formula  space group  functional  remark  result
tetragonal Al1 Li1 Zn1  #99  PBEsol  doubtful: the cell is unstable against strain in DFT  elastic constant C11 71.97 GPa; elastic constant C12 46.93 GPa; elastic constant C13 18.99 GPa; elastic constant C33 100.5 GPa; elastic constant C44 -59.38 GPa
tetragonal O6 S1 W1  #99  r²SCAN  doubtful: the cell is unstable against strain in DFT  elastic constant C11 419.4 GPa; elastic constant C12 150.8 GPa; elastic constant C13 45.77 GPa; elastic constant C33 90.90 GPa; elastic constant C44 40.51 GPa
rhombohedral Al4 C2 Ge1  #160  PET-MAD-S 1.6 (machine-learned potential)  -  elastic constant C11 191.6 GPa; elastic constant C12 70.35 GPa; elastic constant C13 58.56 GPa; elastic constant C33 174.2 GPa; elastic constant C44 -5.75 GPa
cubic Ag1 Mn1 Pt1 Sn1  #216  MACE-MPA-0 (machine-learned potential)  -  elastic constant C11 124.3 GPa; elastic constant C12 125.6 GPa; elastic constant C44 51.53 GPa
rhombohedral C2 Hf1 Si1  #160  PBE  doubtful: the cell is unstable against strain in DFT  elastic constant C11 288.1 GPa; elastic constant C12 87.47 GPa; elastic constant C13 92.01 GPa; elastic constant C33 362.6 GPa; elastic constant C44 -1.84 GPa
InBN2  P-6m2  rev-vdW-DF2  doubtful: the cell is unstable against strain in DFT  elastic constant C11 -229600 GPa; elastic constant C12 230100 GPa; elastic constant C13 62.04 GPa; elastic constant C33 32.20 GPa; elastic constant C44 35.52 GPa
ZnSn3O4  P4mm  rVV10  doubtful: the cell is unstable against strain in DFT  elastic constant C11 91.66 GPa; elastic constant C12 82.31 GPa; elastic constant C13 14.64 GPa; elastic constant C33 25.02 GPa; elastic constant C44 -5.02 GPa
NaCuHgTe2  P-4m2  PET-OMat-S (machine-learned potential)  -  elastic constant C11 51.58 GPa; elastic constant C12 19.75 GPa; elastic constant C13 25.32 GPa; elastic constant C33 50.98 GPa; elastic constant C44 -28.54 GPa